Computed values

According to r2SCAN+rVV10, Cu2PF (P-1) has a theoretical density of 5.43 g cm⁻³, an energy relative to competing phases of 89 meV/atom, an energy of cohesion of 4.00 eV/atom and a Fermi-level density of states of 0.23 per eV per atom.

At the r2SCAN meta-GGA level, trigonal Ti<sub>6</sub>N (P-31c) shows a theoretical density of 4.65 g cm⁻³, an energy relative to competing phases of 11 meV/atom, an energy of cohesion of 5.31 eV/atom and a Fermi-level density of states of 0.74 per eV per atom.

At the r2SCAN meta-GGA level, Fe2Ga3Al5 (Fmm2) shows a theoretical density of 4.92 g cm⁻³, an energy relative to competing phases of 107 meV/atom, an energy of cohesion of 3.64 eV/atom and a Fermi-level density of states of 0.25 per eV per atom.

At the r2SCAN+U level, hexagonal SrFe<sub>4</sub>O<sub>7</sub> (P6<sub>3</sub>/m) shows a theoretical density of 4.53 g cm⁻³ and an energy relative to competing phases of 11 meV/atom.

At the r2SCAN meta-GGA level, SrSn2O5 (Pbam) shows a theoretical density of 6.02 g cm⁻³ and an energy of cohesion of 5.05 eV/atom.

According to r2SCAN+rVV10, monoclinic TeO (P2<sub>1</sub>) has a theoretical density of 5.67 g cm⁻³, an energy relative to competing phases of 28 meV/atom and an energy of cohesion of 3.49 eV/atom. Measurements on TeO (amorphous) find a density of 5.68 g/cm³.

At the r2SCAN meta-GGA level, monoclinic Ag<sub>3</sub>(HSeO<sub>4</sub>)(SeO<sub>4</sub>) (Cc) shows a theoretical density of 5.40 g cm⁻³, an energy relative to competing phases of 26 meV/atom and an energy of cohesion of 3.34 eV/atom.

At the r2SCAN meta-GGA level, ScInN2 (P-4m2) shows a theoretical density of 5.20 g cm⁻³, an energy relative to competing phases of 180 meV/atom and an energy of cohesion of 4.96 eV/atom.

At the r2SCAN+rVV10 level, monoclinic PtHfTeSe<sub>6</sub> (P2<sub>1</sub>/m) shows a theoretical density of 7.22 g cm⁻³, an energy relative to competing phases of 58 meV/atom and an energy of cohesion of 4.12 eV/atom.

According to r2SCAN meta-GGA, rhombohedral Be<sub>5</sub>CN<sub>2</sub> (R-3m) has a theoretical density of 2.72 g cm⁻³ and an energy of cohesion of 5.20 eV/atom.

At the r2SCAN meta-GGA level, rhombohedral Ta<sub>4</sub>Mo<sub>2</sub>C<sub>5</sub> (R-3m) shows a theoretical density of 12.76 g cm⁻³, an energy relative to competing phases of 20 meV/atom, an energy of cohesion of 7.90 eV/atom and a Fermi-level density of states of 0.33 per eV per atom.

According to r2SCAN meta-GGA, BaMnRuH6 (Cc) has a theoretical density of 4.83 g cm⁻³, an energy relative to competing phases of -28 meV/atom and an energy of cohesion of 3.24 eV/atom.

According to r2SCAN meta-GGA, Y5B (P21/c) has a theoretical density of 4.39 g cm⁻³, an energy relative to competing phases of 23 meV/atom, an energy of cohesion of 4.60 eV/atom and a Fermi-level density of states of 0.82 per eV per atom.

According to r2SCAN meta-GGA, AgGaO2 (I-42d) has a theoretical density of 6.43 g cm⁻³, an energy relative to competing phases of 88 meV/atom and an energy of cohesion of 4.18 eV/atom.

At the r2SCAN meta-GGA level, triclinic BaCr<sub>2</sub>SnS<sub>5</sub> (P-1) shows a theoretical density of 3.80 g cm⁻³, an energy relative to competing phases of 29 meV/atom and an energy of cohesion of 4.24 eV/atom.

According to HSE06 hybrid DFT, tetragonal CeReCl<sub>7</sub> (P4<sub>2</sub>/mmc) has a theoretical density of 2.99 g cm⁻³ and an energy relative to competing phases of 191 meV/atom.